Calculations on monoclinic AlCrO2(OH)2 [Pm] with r2SCAN+U yield a maximum longitudinal piezoelectric strain coefficient of 3.9 pC/N, a highest longitudinal piezoelectric stress constant of 1.39 C/m2, a largest transverse piezoelectric stress coefficient e<sub>31</sub>,f of a film clamped in plane of 0.72 C/m2, a d<sub>h</sub> of 4.2 pC/N and a largest shear component of the piezoelectric tensor d<sub>ij</sub> of 4.1 pC/N.